{"compound": "Cr2WPt", "space_group": "No. 40", "method": "r2SCAN meta-GGA", "remark": "doubtful: it includes the strain energy of another functional's geometry", "excess enthalpy over a mechanical mixture of Pm-3n Cr3Pt and Pm-3n W3Pt [meV per atom]": -54.13}